Simulation summary

wurtzite CdO (P63mc) by r2SCAN shifted to the HSE06 gap → calculated absorption onset energy minus bandgap 0.00 eV, optical absorption edge at 10 μm⁻¹ (direct transitions only) 1.67 eV, linear absorption coefficient (direct transitions, 589 nm) 13 per μm, theoretical maximum power conversion efficiency of a 0.5 μm thick solar cell from direct absorption 33.1 %
K2Cu2NpS4 (C2/m) by r2SCAN shifted to the HSE06 gap → calculated absorption onset energy minus bandgap 0.23 eV, optical absorption edge at 10 μm⁻¹ (direct transitions only) 2.37 eV, linear absorption coefficient (direct transitions, 589 nm) 4.1 per μm, theoretical maximum power conversion efficiency of a 0.5 μm thick solar cell from direct absorption 22.1 %
Na3LiZnRuO6 (C2) by r2SCAN shifted to the HSE06 gap → calculated absorption onset energy minus bandgap 0.12 eV, optical absorption edge at 10 μm⁻¹ (direct transitions only) 0.63 eV, linear absorption coefficient (direct transitions, 589 nm) 26 per μm, theoretical maximum power conversion efficiency of a 0.5 μm thick solar cell from direct absorption 14.0 %
Rb3HgMn2Br9 (P-3m1) by r2SCAN+U+rVV10 shifted to the HSE06 gap → calculated absorption onset energy minus bandgap 0.35 eV, optical absorption edge at 10 μm⁻¹ (direct transitions only) 3.04 eV, linear absorption coefficient (direct transitions, 589 nm) 0.59 per μm, theoretical maximum power conversion efficiency of a 0.5 μm thick solar cell from direct absorption 16.5 %